1. ZnCdMnNbO6 (P1): DFT-HSE06 average distance from Cd to its 3 nearest neighbors 2.166 Å